Computed values

ordered GeS1.5Se0.5 (Pm), (100) biaxial strain, ε = +2% by r²SCAN+rVV10 => largest Ge–ligand distance in the first coordination shell 2.544 angstrom, strain component in the direction normal to (100) -1.496 %